Q: What does r2SCAN meta-GGA give for a (01-11) slab of trigonal TiMo₂ intermetallic in P-3m1?
A: The surface energy σ is 2.58 J/m2.

Q: What does r2SCAN+DMFT at 600 K with a fixed double counting, paramagnetic, with an assumed rate for phonons give for trigonal Fe₅Ge₆Te₆ in P-3m1 (double counting: fixed, bands: r2scan, kelvin: 600)?
A: The electrical resistivity at 600 K from dynamical mean-field theory is 302 μΩ-cm and the Seebeck coefficient S of the paramagnetic phase at T = 600 K from DMFT is 17 uV/K.

Q: What does a photodiode's simulation (drift-diffusion, with HSE06's gap and AMSET on r2SCAN's bands) give for orthorhombic calcium scandium indium oxide CaScInO₄ in Pnma (wavelength: 193, thickness: 2000, diameter: 80, bias: 5, gap: HSE06, bands: semilocal)?
A: The PD bandwidth is 4.33 GHz, the QE at 193 nm is 100 %, the η × f_3dB is 4.33 GHz and the saturation current density J_sat is 569.0 A/cm².

Task: estimate the Boltzmann equation in PET-MAD, on a structure that the potential relaxed and DFT didn't result for triclinic Tl₂Ba₂Bi₂Mg₁₁F₃₄ in P-1 (temperature: 300).
Answer: coherence (tunnelling) conductivity normalised to total κ_L at 300 K (BTE, MLIP force constants) 60.96 %, four-phonon scattering fraction for heat-carrying phonons at 300 K (BTE, MLIP) 10.8 %, Λ at κ_cum/κ_L = 0.5 (MLP-based phonon BTE, 300 K) 4.0 nm, κ_ph(300 K) along a from Boltzmann transport with a machine-learned force field 1.12 W/m·K, κ_ph,b (300 K, MLIP + BTE) 1.15 W/m·K and c-axis phonon thermal conductivity κ_ph at T = 300 K (Boltzmann transport equation, MLFF) 1.09 W/m·K

Task: estimate the a fit to the RPA's screening (on r2SCAN's bands) result for trigonal lanthanum aluminum nitride LaAlN₂ in P3₁21.
Answer: screening parameter 1.36 Å⁻¹

Q: What does DFT (PBEsol) give for hexagonal Hf₂Ta₂C₂AsP in P-6m2?
A: The average volume per atom is 14.2 Å^3/atom.

Task: estimate the r2SCAN+rVV10 result for InGeSiP in Pmc21.
Answer: B_0 75 GPa

Q: What does DFT (PBEsol) give for orthorhombic Tb₂MgNi₆Al₇Si₂ in Cmmm (remark: 4f moments left out)?
A: The magnetic moment per atom is 0.00 Bohr magnetons per atom.

Experiment gives MoO2 (P21/c) a formation enthalpy of -139.5 kcal/mol (298 K).
Task: estimate the r2SCAN meta-GGA result for monoclinic MoO2 in P21/c.
Answer: E_form -2.12 eV/atom

Q: What does r2SCAN meta-GGA give for rhombohedral beryllium manganese oxide BeMnO₃ in R-3c?
A: The average volume per atom is 8.2 Å^3/atom.

Q: What does r2SCAN+rVV10 give for rhombohedral Tl₄Ge₈S₃ in R-3m?
A: The average volume per atom is 25.9 Å^3/atom.

Task: estimate the r2SCAN meta-GGA result for cubic Ni₃Ga₄ intermetallic in Ia-3d.
Answer: electron group velocity at the Fermi surface 3.78 10⁵ m/s